Computed values

We ran PET-OMat-S (machine-learned potential) on MgZn5 (P-62m) and found that its ΔHf is -0.04 eV/atom. When MgRuIrGa (F-43m) is calculated with HSE06 hybrid DFT, the ΔHf is -0.38 eV/atom. We ran HSE06 hybrid DFT on LaRu₂B₂ (Fddd) and found that its ΔHf is -0.64 eV/atom. We ran r2SCAN meta-GGA on MgIr₂In (Fm3̄m) and found that its ΔHf is -0.34 eV/atom. When La₂Y₂Ge₂O (I4/mmm) is calculated with LAK (remark: doubtful: it includes the strain energy of another functional's geometry), the ΔHf is -1.53 eV/atom. We ran PET-OMat-S (machine-learned potential) on HfCoGa₅ (P4/mmm) and found that its ΔHf is -0.35 eV/atom. When TiCuAl5 (P4/mmm) is calculated with DFT-LDA, the ΔHf is -0.24 eV/atom. When MgBi₂F₁₂ (P1̄) is calculated with DFT-LDA (remark: doubtful: it includes the strain energy of another functional's geometry), the ΔHf is -2.37 eV/atom. When MgAu₂Al (P6₃/mmc) is calculated with r2SCAN meta-GGA, the ΔHf is -0.54 eV/atom. When Cs₂BaZn₂Se₄ (C2/m) is calculated with r2SCAN meta-GGA, the ΔHf is -1.40 eV/atom. When anatase-type SnO₂ is calculated with PBEsol+D3(BJ) (remark: doubtful: it includes the strain energy of another functional's geometry), the ΔHf is -1.76 eV/atom. In the lab, SnO2 (tetragonal, P42/mnm) shows a formation enthalpy of -580.7 kJ/mol, or -2.006 eV/atom (298 K). We ran MS-PBEl on VPd3Cu2 (P4/mmm) and found that its ΔHf is -0.19 eV/atom.